{"compound": "adsorbate-free Al(111) surface", "system": "ordered monolayer of the alkyne C10H18 (R-C≡CH → RCC* + ½ H2, R = octyl), coverage 4.84 molecules nm⁻², 1 per surface cell", "method": "rev-vdW-DF2", "remark": "not checked against measurements", "work function of the uncoated surface [eV]": 4.30}
{"compound": "adsorbate-free Cu(100) surface", "system": "ordered monolayer of the amine C6H7N (R-NH2 → RNH2*, R = phenyl), coverage 3.94 molecules nm⁻², 2 per surface cell", "method": "optB88-vdW on rev-vdW-DF2 geometries", "remark": "not checked against measurements; noisy by about 0.05 eV", "work function of the uncoated surface [eV]": 4.83}